DFT results

1. cadmium tin zinc telluride CdSnZn₂Te₄ (space group I4̄), -1.5% axial strain in the [001] direction: HSE06 computed E_g (direct) 1.883 eV, strain energy per atom 0.448 meV per atom, uniaxial stress (+ tensile, − compressive) -0.270 GPa
2. ordered Sn₀.₂Si₀.₈C (space group I4̄m2): HSE06 computed E_g (direct) 2.099 eV